{"formula": "W2SeTe3", "sg": "Pm", "case": "Bi substituting for Te (site 1 of 6), 1 in 12", "xc": "PBE+D3(BJ)", "unit-cell parameter a [Å]": 6.307, "cell parameter along the b axis [Å]": 3.401, "c-axis lattice parameter [Å]": 13.31, "⟨dNN⟩ (dopant site, 3-fold coordination) [Å]": 2.937, "relative change in volume per atom [%]": -0.395}
{"formula": "BaHfO2", "sg": "R3m", "xc": "PBE", "unit-cell parameter a [Å]": 3.705, "c-axis lattice parameter [Å]": 20.70, "D_calc [g cm⁻³]": 7.043, "average distance from each atom to its closest neighbor [Å]": 2.167, "closest atom–atom distance [Å]": 1.953}
{"formula": "ordered Ta0.5Nb0.5Fe2Al", "sg": "R-3m, No. 166", "xc": "PBE", "unit-cell parameter a [Å]": 4.186, "c-axis lattice parameter [Å]": 20.51, "D_calc [g cm⁻³]": 8.824, "average distance from each atom to its closest neighbor [Å]": 2.563, "closest atom–atom distance [Å]": 2.563}
{"formula": "Cs2MnTe2", "sg": "C2/c, No. 15", "case": "potassium-for-cesium substitution (K_Cs), 1 out of 12", "xc": "r2SCAN", "unit-cell parameter a [Å]": 10.71, "cell parameter along the b axis [Å]": 15.33, "c-axis lattice parameter [Å]": 7.138, "⟨dNN⟩ (dopant site, 10-fold coordination) [Å]": 3.950, "relative change in volume per atom [%]": -1.252}